First-principles data

With vdW-DF-cx, we obtain for HfNb3Zn4 [I4/mmm] a N(E) within ~0.2 eV of EF of 0.592 states/eV per atom. Calculations on wolframite-type MgMoO4 [P2/c] (external pressure of 2 GPa) with r2SCAN (remark: without LO-TO splitting) yield a top zone-centre optical mode of 911 cm^-1. With r2SCAN, we obtain for ThCr2Si2-type SrCo2Si2 [I4/mmm] (+1% biaxial strain in the (001) plane) a calculated band gap of 0.00 eV. With GW (G₀W₀@PBE), we obtain for CdZn2S3 [P3m1] a calculated lowest direct bandgap of 2.430 eV. With r2SCAN, we obtain for Y5In [P4/mmm] an E_f of -0.19 eV/atom. With HSE06, we obtain for MoAu2Cu [P4/mmm] a calculated band gap of 0.00 eV. With PBEsol, we obtain for LuCoIn5 [P4/mmm] a lowest q = 0 optical phonon frequency ν_opt (minus sign if imaginary) of 72.34 cm^-1, a basal-plane resistivity due to electron-phonon scattering at 300 K of 11.47 micro-ohm cm, a phonon-induced electrical resistivity in the c direction at 300 K of 19.71 micro-ohm cm, a λe-ph of 0.229 and an electronic mean free path ℓ at 300 K of 13.56 nm. Calculations on W3TiV2C6 [P3m1] with r2SCAN yield a theoretical density of 10.84 g/cm³, an average nearest-neighbour interatomic distance of 2.135 Å, an a-axis lattice constant of 3.031 Å, a unit-cell parameter c of 14.89 Å and an average nearest-neighbor distance at the 6-coordinate W site of 2.166 Å. With BEEF-vdW, we obtain for HfPtGa [P63/mmc] a lowest q = 0 optical phonon frequency ν_opt (minus sign if imaginary) of 51.42 cm^-1. With LDA, we obtain for AlGa2PAs2 [I-4m2] (+3% strain applied along the [100] axis) a mean atomic volume of 21.7 Å³ per atom. With HISS, we obtain for chalcopyrite CdGeP2 (under biaxial strain of -3% in the (110) plane) a calculated lowest direct bandgap of 1.849 eV, an E_strained − E_unstrained of 20.49 meV per atom and a mean biaxial stress (tension positive) of -5.013 GPa. Experiment gives unstrained CdGeP2 (chalcopyrite, I-42d) a band gap of 1.72 eV. Calculations on CaYAg2Ge2 [P-3m1] with PET-OMat-S (machine-learned potential) yield an isotropic shear modulus μ (Hill approximation) of 32.47 GPa, a Young's modulus E in the Hill approximation of 82.32 GPa, a c11 of 130.5 GPa, a c12 of 42.42 GPa, a c13 of 40.70 GPa and a c33 of 61.18 GPa. Calculations on Cs2TeI4Cl2 [I4/mmm] with PBEsol (remark: doubtful: the cell and its end members may not have kept one structure) yield a mixing enthalpy with respect to Fm-3m Cs2TeI6 and Fm-3m Cs2TeCl6 of 17.62 meV per atom. With PBEsol, we obtain for Cs4Au2SbP [Amm2] (remark: doubtful) an average ε∞ of 7.410 and a zero-frequency electronic refractive index (directional average) of 2.722. Calculations on Y2Se3 [C2/m] with LDA (remark: doubtful) yield an electron band mass of 0.33 m_e. Calculations on Ni3Zn [Pm-3m] (on the lattice of Ni3Al) with OFR2 yield a net magnetization of 0.33 Bohr magnetons per atom. With PBEsol, we obtain for TaNbSi3C5 [P3m1] (external pressure of 1.5 GPa) a calculated band gap of 0.00 eV. Calculations on Ca6S5Te [C2/m] with r2SCAN+rVV10 yield a hole effective mass (harmonic mean over directions) of 0.525 m_e. Calculations on ordered LaAlTe0.5Se1.5 [Pm] (keeping the La2Ga2TeSe3 lattice) with PBEsol (remark: without LO-TO splitting) yield a top zone-centre optical mode of 311 cm^-1. Calculations on TlAlPAs [P3m1] (keeping the InAlPAs lattice) with M06-2X yield a calculated band gap of 2.84 eV. With r2SCAN, we obtain for CuAl [Cmme] a resistivity ρ at 300 K of 7.2 micro-ohm cm. In experiments on CuAl (body-centered orthorhombic), the resistivity is 11.4 μΩ cm. Calculations on Nb2Se5 [C2/c] with MACE-MPA-0 (machine-learned potential) yield a mean atomic volume of 25.7 Å³ per atom. Calculations on Hg4SnPb3S4 [P3m1] with HSE06 yield a calculated band gap of 0.33 eV. Calculations on ordered Ge0.625Si0.375 [Cm] with PBEsol yield a mean atomic volume of 21.6 Å³ per atom. With PBEsol, we obtain for Nb2B [R-3m] a mean atomic volume of 13.9 Å³ per atom. With r2SCAN+D4+SOC, we obtain for Ba3Zn2Sb4 [C2/m] a calculated band gap of 0.00 eV. With MS2, we obtain for CaAu2In2 [I4/mmm] a N(E) within ~0.2 eV of EF of 0.495 states/eV per atom. Calculations on HP1-SiS2 [P21/c] with r2SCAN+D4 yield an E_f of -0.82 eV/atom. As measured, SiS2 (Ibam) has a formation enthalpy of -250.6 kJ/mol (298 K). Calculations on Ti2Te [I4/mmm] with PBEsol yield a ρλ perpendicular to the c-axis of 12.47 10⁻¹⁶ Ω m² and a c-axis resistivity–mean free path product of 9.943 10⁻¹⁶ Ω m². With SG4, we obtain for Ca2PdIn [Cmmm] a mean atomic volume of 24.2 Å³ per atom. Calculations on Ga2AlBN4 [P-42m] with PET-OMAD-S (machine-learned potential) yield an E_f of -0.82 eV/atom. Calculations on ordered Y2In0.5Ga0.5N3 [P2/m] with PET-OMat-S (machine-learned potential) yield a B0 of 156 GPa.